Computed values

formula  symmetry  system  measured  method  remark  electron work function [eV]
δ-WN  -  (11-20)-oriented surface, 5.7 Å film  WN (phase not stated): work function 5 eV (capacitor top electrode material)  PBE  doubtful  4.23
TaHfTe4  P2/m, #10  2D form, 4 layers  -  r2SCAN+D3(BJ)  -  4.57
orthorhombic PtSi  -  (001)-oriented surface, 14.8 Å film  PtSi (Pnma): work function 4.97 eV  PBEsol  -  4.80
body-centered cubic Ta  -  (111)-oriented surface, 10.5 Å film  work function 4 eV (single crystal, (111) face, linear temperature fit extrapolated to 0 K, thermionic emission)  PBE  -  3.83
IrPdSi2  Pmn21  (100) surface, 3.5 Å film  -  PBE  -  4.59
WC-type NbN  P-6m2, #187  (11-20)-oriented surface, 5.9 Å film  NbN (phase not stated): work function 3.92 eV  PBEsol  -  4.07
Si3C  -  (11-20) slab, about 8 Å thick, with Ge for the outermost Si  -  PBEsol  -  4.46
Mn3Sn  P63/mmc  (0001) surface, 6.4 Å film  -  PBEsol  -  4.54
Mg  R-3m, #166  (0001)-oriented surface, 5.2 Å film  Mg (hcp, P63/mmc): work function 3.86 eV ((0001) face)  LDA  -  3.91
PbSn2Si  P21/m, #11  (010)-oriented surface, 8.9 Å film  -  PBEsol  -  4.51
PtYSb  F-43m, #216  (110)-oriented surface, 9.2 Å film  -  PBEsol  -  3.60
Hf3C2N  Immm, #71  (001)-oriented surface, 14.5 Å film  -  PBEsol  -  3.87
Sc3Al  P63/mmc  (0001) surface, 9.9 Å film  -  LDA  -  3.88
cubic TiC  -  (110)-oriented surface, 12.3 Å film  work function 3.7 eV ((110) face)  PBE  -  3.91
AlNb2N3  C2/m, #12  (100)-oriented surface, 4.7 Å film  -  PBEsol  -  4.21
Ga3Pt2  P-3m1, #164  (0001)-oriented surface, 5.2 Å film  -  optB88-vdW  -  4.70
fcc In  -  (001)-oriented surface, 7.2 Å film  In (I4/mmm): work function 4.15 eV (polycrystal)  PBE  -  4.11
AgAl3  Pm-3m, #221  (111)-oriented surface, 7.0 Å film  -  PBE+D3  -  4.14
rocksalt NbC  Fm-3m, #225  (001)-oriented surface, 6.7 Å film  NbC (Fm-3m): work function 4.02 eV (298 K)  PBE  -  3.56
CoRh  R-3m, #166  (10-10)-oriented surface, 6.1 Å film  -  PBE  -  4.61
HfWO4  Pmmm, #47  (100)-oriented surface, 7.6 Å film  -  r2SCAN  -  3.46
TiSi  -  (010) slab, about 8 Å thick, with Hf for the outermost Ti  -  PW91  -  3.55
NbTiO4  I-4m2, #119  (100)-oriented surface, 7.8 Å film  -  RPBE  -  3.53
Ni2STe  R3m  sheet, 1 layer  -  LDA  doubtful  5.35
MgZn4O5  C2/m  (100) surface, 17.4 Å film  -  PBEsol  -  4.93
IrRu  -  (0001) slab, about 9 Å thick ({0001} on the underlying hexagonal axes)  -  LDA  -  5.77
InSbTe3  R3m, #160  2D form, 3 layers  -  LDA  doubtful  4.77
WSiGe  P3212, #153  (0001)-oriented surface, 11.1 Å film  -  r2SCAN  -  4.35
InCu3O2  P2  (100) surface, 13.7 Å film  -  PBEsol  -  3.97
AlSrGe  -  (11-20) slab, about 11 Å thick (on the ordered crystal's own axes), with Ga for the outermost Al  -  PBEsol  -  3.82
Al  Fm-3m  (311) surface, 10.9 Å film  Al (α-Al, fcc, Fm-3m): work function 4.28 eV  WC  -  4.30
rocksalt YAs  Fm-3m, #225  (001)-oriented surface, 23.0 Å film  -  r2SCAN+rVV10  -  4.10